Simulation summary

Pt3Er (Pm-3m) was studied in r2SCAN, where its density equals 18.59 g/cc, its energy above the convex hull of competing phases equals -150 meV/atom and its density of states at the Fermi energy equals 0.72 per eV per atom.